Computed values

| formula | symmetry | case | method | remark | result |
|---|---|---|---|---|---|
| ordered ZnGa₀.₅Al₀.₅ | C2/m | - | PET-MAD-S 1.6 (machine-learned potential) | - | incompressibility 69 GPa |
| Au8InSn2 | C2/m | -0.75% biaxial strain in the (001) plane | GGA-PBEsol | - | lattice parameter a 15.13 Å; cell parameter along the b axis 4.104 Å; c-axis lattice parameter 6.769 Å; ρ_calc 15.70 g/cc; average nearest-neighbor distance 2.881 Å; min. Au–1NN distance 2.855 Å |
| C₂As₂F₁₂N₂Te₄ | P2₁/c | - | r2SCAN+D3(BJ) | doubtful | hole effective mass (harmonic mean over directions) 4.176 mₑ |
| C₁₂H₁₂Br₂Cl₂AuN₂ | P1̄ | - | rVV10 | - | E_form -0.16 eV/atom |